Computed values

With DFT-r2SCAN, we obtain for BaSrZrNbO6 (F-43m) a shear modulus of 92 GPa and a Young's modulus of 235 GPa.